Computed values

Pt(111) with a terrace Cl coverage of 0.9 nm⁻², etch step *PtCl2 + *Cl → PtCl3(g) (the Pt is an adatom, and takes Cl from the terrace), 1.07 nm² cell | r2SCAN+rVV10 (remark: its electronic state is in doubt) | Pt-Cl distance at the transition state (a bond that the reaction forms) 2.50 Å | Pt-Cl distance at the transition state (a bond that the reaction breaks, shorter of two) 2.84 Å | Pt-Cl distance at the transition state (a bond that the reaction breaks, longer of two) 4.49 Å | lower bound on the transition state's imaginary frequency 116 cm-1